NbW2AlN4 [P3m1, #156] was studied in LDA, where its DOS within ~0.2 eV of EF equals 0.448 states/eV per atom. Within PBEsol, Ba2Sb [Fm-3m, #225] (using the Ba2As cell parameters) is found to have a DOS within ~0.2 eV of EF of 0.878 states/eV per atom, an average band velocity magnitude at EF of 3.148 10⁵ m/s, a Drude ħω_p (rms average over x, y and z) of 2.622 eV and a ρ × λ (directional average) of 25.86 10⁻¹⁶ Ω m². Within HSE06, V2Pt3Ir3 [P-6m2, #187] is found to have a DOS within ~0.2 eV of EF of 0.630 states/eV per atom. Within PBEsol, CaLaNiCu [Amm2] (-4.5% uniaxial strain along [001], other dimensions held) is found to have a DOS within ~0.2 eV of EF of 0.723 states/eV per atom, an average band velocity magnitude at EF of 3.625 10⁵ m/s, a strain-induced change in total energy of 10.28 meV/atom and a uniaxial normal stress (compression negative) of -3.498 GPa. Ti3RhAl3Sn2 [P-62m, #189] was studied in r2SCAN+D3(BJ), where its DOS within ~0.2 eV of EF equals 0.999 states/eV per atom. Within r2SCAN, Sr2Ir2AlSi [P4mm, #99] (-1.5% (001) biaxial strain) is found to have a DOS within ~0.2 eV of EF of 0.567 states/eV per atom, a strain-induced change in total energy of 6.575 meV/atom and a mean in-plane stress (negative in compression) of -2.732 GPa. Within HSE06, CaAuRuSi2 [I-4m2] is found to have a DOS within ~0.2 eV of EF of 0.299 states/eV per atom, a Voigt–Reuss–Hill shear modulus of 81.52 GPa, a VRH Young's modulus of 202.6 GPa, a C11 of 221.8 GPa, a C12 of 98.82 GPa and a C13 of 79.31 GPa. MoRuNiAl [F-43m, #216] (using the TiRuNiAl cell parameters) was studied in WC, where its DOS within ~0.2 eV of EF equals 1.263 states/eV per atom, its average band velocity magnitude at EF equals 2.090 10⁵ m/s, its spin polarization near EF equals -21.39 % and its maximum spin magnetic moment on a single atom equals 0.351 Bohr magnetons.